Computed values

We ran HISS on O vacancy near the amorphous La2O3/amorphous SiO2 interface (5.9 Å into the amorphous SiO2 from interface 1, total charge +1, reaction: Si-H-Si → Si-Si + H on a nearby anion) (remark: one path at one site in one model; the products have a lower arrangement; not checked against measurements) and found that its ETS − EFS is 1.35 eV and its EFS − EIS is 1.21 eV.
When the etch step (*Si)(*SiF)SiF2 + H2O(g) → (*Si)SiF2(OH) + *SiHF (H2O breaking the Si-Si chain bond; once the site has reacted with 1 F2) on fluorine-terminated silicon (110) with one Si-F bond per top-layer atom (A_cell = 1.25 nm²) is calculated with transition-state theory on RPBE//r2SCAN+rVV10 (remark: r2SCAN+rVV10 missed its lab check on barriers), the decadic logarithm of the barrier-crossing frequency per vacant site in s⁻¹ from the gas at 1 Torr and 25 °C is -28.3, the decadic logarithm of the barrier-crossing frequency per vacant site in s⁻¹ from the gas at 1 Torr and 250 °C is -15.4 and the decadic logarithm of the barrier-crossing frequency per vacant site in s⁻¹ from the gas at 1 Torr and 600 °C is -8.4.
When an individual Ta adatom on Cu(111) at +1.5% (tensile) in-plane biaxial strain is calculated with RPBE (remark: the same calculation in r2SCAN+rVV10 missed its lab check on metal adatoms), the adatom binding energy relative to the free atom (negative = bound) is -3.345 eV.
When a shorted capacitor of polar (Pca21) Hf0.5Zr0.5O2 (111) between Pt(111) electrodes (6 cation planes thick, ordered alloy, fcc Pt strained to fit the film, abrupt single-domain model, polarization counted from cubic fluorite, with 1/2 O added and 1/2 H added for each outermost cation at its top interface, polarized toward the top interface) is calculated with r2SCAN+rVV10 (remark: the same calculation in HSE06 missed its lab check; an electrode reconstructed), the electron SBH at the interface on the tail side of the polarization vector is 2.51 eV, the n-type Schottky barrier with polarisation pointing towards the interface is 2.77 eV, the hole Schottky barrier height with polarization pointing away from the interface is 2.08 eV and the Φp (P pointing toward the interface) is 1.82 eV.
When a Zn atom (bonded to 4 O at 1.93 to 2.02 Å) in amorphous In-Zn-O with In:Zn = 1:5 (quenched structure 3, no defects) is calculated with LAK on r2SCAN geometries (remark: such values missed their lab check; a learned potential made the glass), the C_Q (e²qQ/h) of ⁶⁷Zn is -15.3 MHz.
We ran PBEsol on HSE06 geometries on W on a lattice site in cubic diamond (carbon) (charge -1, spin 1/2, about D2d symmetry, nucleus: C with 4 C at 1.52 to 1.54 Å, 5.06 Å from the atom with the most spin, mean of 4 alike) and found that its isotropic ¹³C hyperfine coupling constant is 4.41 MHz, its ¹³C anisotropic hyperfine parameter b (A∥ = a + 2b) is 0.14 MHz and its Voronoi spin population of the atom is 0.002 electrons.
We ran RPBE on rescaled rev-vdW-DF2 geometries on Sn_Si in ZrSi2(021) (Si-terminated, top-plane site) (axis convention c < a < b) (remark: the same calculation in rev-vdW-DF2 missed its lab check on pure metals) and found that its impurity formation energy E_form for Sn in place of Si, relative to the elemental solids α-Sn and Si is -0.15 eV and its segregation energy ΔE_seg referenced to a like site 5.6 Å beneath the surface (negative values favour this site) is -1.58 eV.
We ran rev-vdW-DF2 on the transition state for diffusion of N into the Al-terminated θ-CuAl2(001) surface (the most weakly bound atom of an adsorbed layer of 5.5 N atoms/nm² (4 per cell), with the others left on the surface, between its most stable site up to 2.15 Å deep and that 2.15 to 5 Å deep) and found that its wavenumber ν̃ of the lower of two localised N modes across the path in a static lattice is 492 1/cm and its vibrational wavenumber of N in the frozen host (upper of two modes normal to the path) is 700 1/cm.